- InP (indium(III) phosphide) [F-43m], substitutional Sb on the P site at the In-core 90° Shockley partial, Burgers vector 1/6⟨112⟩, line along ⟨110⟩, glide plane (111), core structure: glide set, with the double-period reconstruction, one defect per 16.7 Å of line: HSE06 on r2SCAN geometries (remark: not checked against measurements) lowest-formation-energy charge state in the dislocation core, E_F − E_V = 64% of E_g 2 e, equilibrium charge state q in the bulk for E_F = E_VBM + 64% of E_g 0.00 e
- the gas-phase dissociative ionization e⁻ + MgCpPh → MgCp + Ph⁺ + 2 e⁻: PBE0-D3(BJ)//ωB97X-D3(BJ) (remark: not checked against measurements) 0 K thermochemical threshold energy 11.23 eV